FeCo, (001)-oriented film, about 8 Å thick ({110} on the underlying cubic axes), with Mn for the outermost Fe / DFT (PBEsol) / mean nearest-neighbor separation 2.372 Å / vertical height h between the lowest and highest atoms 6.178 Å / nearest-neighbor distance between a substituted site and the rest of the film 2.428 Å
Sn2Ge2TeSe3, two-dimensional crystal / DFT (PBEsol) / mean nearest-neighbor separation 2.638 Å / vertical height h between the lowest and highest atoms 2.885 Å / lattice constant a 8.235 Å / lattice parameter b 8.822 Å / average distance d_avg from Se to the 3 nearest atoms 2.693 Å / average distance d_avg from Te to the 3 nearest atoms 2.888 Å
CaSrSi (010) surface in No. 62, 4.9 Å film / DFT (PBEsol) / mean nearest-neighbor separation 2.929 Å / slab thickness between the outermost nuclei 3.000 Å / shortest nearest-neighbor distance 2.878 Å
Hg3Cd2SeTe4 (100) surface in No. 44, 4.6 Å film / DFT (PBEsol) / mean nearest-neighbor separation 2.687 Å / slab thickness between the outermost nuclei 3.151 Å / shortest nearest-neighbor distance 2.582 Å
PdPtGeSi (010) surface in No. 11, 7.2 Å film / DFT (PBEsol) / mean nearest-neighbor separation 2.394 Å / slab thickness between the outermost nuclei 5.583 Å / shortest nearest-neighbor distance 2.338 Å
orthorhombic SnAg3 (100) surface, 4.8 Å film / DFT (PBEsol) / mean nearest-neighbor separation 2.914 Å / slab thickness between the outermost nuclei 2.539 Å / shortest nearest-neighbor distance 2.908 Å
PdCo (10-10) surface in No. 166, 4.6 Å film / DFT (PBEsol) / mean nearest-neighbor separation 2.417 Å / slab thickness between the outermost nuclei 3.465 Å / shortest nearest-neighbor distance 2.330 Å
CrPAs (100) surface in No. 12, 14.6 Å film / DFT (PBEsol) (remark: doubtful) / mean nearest-neighbor separation 2.345 Å / slab thickness between the outermost nuclei 13.32 Å / shortest nearest-neighbor distance 2.273 Å
Bi5AlGa4 (100) surface in No. 44, 9.0 Å film / DFT (PBEsol) / mean nearest-neighbor separation 2.734 Å / slab thickness between the outermost nuclei 7.427 Å / shortest nearest-neighbor distance 2.721 Å
V2ZrCN2 (11-20) surface in No. 156, 7.6 Å film / DFT (PBEsol) / mean nearest-neighbor separation 1.958 Å / slab thickness between the outermost nuclei 6.284 Å / shortest nearest-neighbor distance 1.757 Å
HgBa (110) surface in No. 221, 14.4 Å film / DFT (PBEsol) / mean nearest-neighbor separation 3.454 Å / slab thickness between the outermost nuclei 11.66 Å / shortest nearest-neighbor distance 3.414 Å
NbTaN (11-20) surface in No. 156, 4.6 Å film / DFT (PBEsol) / mean nearest-neighbor separation 2.056 Å / slab thickness between the outermost nuclei 2.989 Å / shortest nearest-neighbor distance 2.004 Å
MgCdHg3S5 in Imm2, (100) surface, 6.2 Å film / r2SCAN meta-GGA / mean nearest-neighbor separation 2.476 Å / slab thickness between the outermost nuclei 4.540 Å / shortest nearest-neighbor distance 2.377 Å
LiP5 (100) surface in No. 33, 15.7 Å film / DFT (PBE) / mean nearest-neighbor separation 2.269 Å / slab thickness between the outermost nuclei 14.45 Å / shortest nearest-neighbor distance 2.190 Å
ZnMg5O6 (010) surface in No. 65, 12.7 Å film / DFT (PBEsol) / mean nearest-neighbor separation 2.098 Å / slab thickness between the outermost nuclei 10.71 Å / shortest nearest-neighbor distance 2.083 Å
Zn3Hg2S5, (11-20)-oriented film, about 8 Å thick (on the ordered crystal's own axes), with Te for the outermost S / DFT (PBEsol) / mean nearest-neighbor separation 2.368 Å / vertical height h between the lowest and highest atoms 7.537 Å / nearest-neighbor distance between a substituted site and the rest of the film 2.550 Å
Ta4N5 in I4/m, (001) surface, 6.4 Å film / DFT (PBE) / mean nearest-neighbor separation 2.068 Å / slab thickness between the outermost nuclei 4.770 Å / shortest nearest-neighbor distance 2.000 Å
RhTi (11-20) surface in No. 166, 10.2 Å film / DFT (PBEsol) / mean nearest-neighbor separation 2.566 Å / slab thickness between the outermost nuclei 8.804 Å / shortest nearest-neighbor distance 2.468 Å
TiHfO4 (100) surface in No. 113, 7.1 Å film / DFT (PBE) / mean nearest-neighbor separation 1.918 Å / slab thickness between the outermost nuclei 6.780 Å / shortest nearest-neighbor distance 1.808 Å
GeSiO3 in No. 148, two-dimensional crystal, 1 layer / rev-vdW-DF2 / mean nearest-neighbor separation 1.827 Å / vertical height h between the lowest and highest atoms 4.077 Å / lattice constant a 4.662 Å
CuCrSe2 in R3m, (11-20) surface, 5.5 Å film / DFT (PBEsol) / mean nearest-neighbor separation 2.365 Å / slab thickness between the outermost nuclei 3.982 Å / shortest nearest-neighbor distance 2.311 Å
Ta2MgO6 (100) surface in No. 136, 4.7 Å film / DFT (PBEsol) / mean nearest-neighbor separation 1.883 Å / slab thickness between the outermost nuclei 4.401 Å / shortest nearest-neighbor distance 1.816 Å
BiSbTe2Se, two-dimensional crystal / DFT (PBE) / mean nearest-neighbor separation 2.980 Å / vertical height h between the lowest and highest atoms 7.398 Å / lattice constant a 4.287 Å / lattice parameter b 7.444 Å / average distance d_avg from Bi to the 6 nearest atoms 3.122 Å / average distance d_avg from Sb to the 6 nearest atoms 3.064 Å
Ni2GeSi (100) surface in No. 31, 10.1 Å film / DFT (PBEsol) / mean nearest-neighbor separation 2.280 Å / slab thickness between the outermost nuclei 8.584 Å / shortest nearest-neighbor distance 2.228 Å